Computed values

ScTaRuFe in F-43m, (110) surface, 8.7 Å film; LDA; work function: 4.52 eV
NbNiO4 in C2/m, (001)-oriented surface, 12.2 Å film; HSE06 (remark: doubtful); work function: 6.96 eV
Ru3Ti5 in P4/mmm, (110)-oriented surface, 4.3 Å film; HISS; work function: 4.23 eV
CoPd2Al3 in P4/mmm, (110) surface, 8.2 Å film; r2SCAN (remark: doubtful); work function: 4.86 eV
NbAu in P4/mmm, (110) surface, 10.0 Å film; r2SCAN; work function: 4.29 eV
TcP3 in Pnma, (010)-oriented surface, 6.1 Å film; PBEsol; work function: 4.78 eV
Al2MgB6 in P6/mmm, (10-10)-oriented surface, 18.2 Å film; WC; work function: 5.08 eV
SrPdGa2 in R-3m, (11-20) surface, 6.5 Å film; r2SCAN; work function: 3.69 eV
Cu2In in Cmcm, (001) surface, 10.7 Å film; PBEsol; work function: 4.56 eV
NiPdY4 in C2/c, (001)-oriented surface, 5.1 Å film; PBEsol; work function: 2.95 eV
MnTa2 in I4/mmm, (001)-oriented surface, 9.7 Å film; MS-B86bl; work function: 4.23 eV
Al5Cu2Ni2Co in P4mm, (110)-oriented surface, 8.2 Å film; r2SCAN+rVV10; work function: 4.76 eV
IrRu2 in P-3m1, (10-10)-oriented surface, 9.4 Å film; vdW-DF-cx; work function: 5.21 eV
MgLa2 in Cmcm, (001) surface, 8.6 Å film; PBEsol+D3(BJ) (remark: doubtful: the cells may differ in a second way, such as a distortion that only some of them made, so their differences needn't come from the stated change); work function: 3.13 eV
Ir8W in I4/mmm, (001)-oriented surface, 5.8 Å film; HSE06; work function: 5.30 eV
Au5Pd4 in I4/mmm, (100)-oriented surface, 17.0 Å film; PBEsol; work function: 4.98 eV